DFT results

With CHGNet 0.3.0 (machine-learned potential), we obtain for a sheet of rhenium telluride (ReTe₂) (remark: without LO-TO splitting) a top zone-centre optical mode of 185 1/cm. With GGA-PBE, we obtain for yttrium scandium aluminum nitride (Y₃Sc₂AlN₆) (P3m1) (under uniaxial strain of +2.4% in the [112̄0] direction, other dimensions fixed) (remark: doubtful: the gap is so narrow that the bands may be inverted) a CBM effective mass of 0.26 m_0. Calculations on rock-salt AgCl with GGA-PBEsol yield an ε_s of 12.3. As measured, it has a static permittivity of 12.3 (rock salt (B1), at 1 MHz). With r²SCAN, we obtain for F1 H1 Y1 (F4̄3m) (pressure: 12 GPa) (remark: without LO-TO splitting) a top zone-centre optical mode of 1085 1/cm.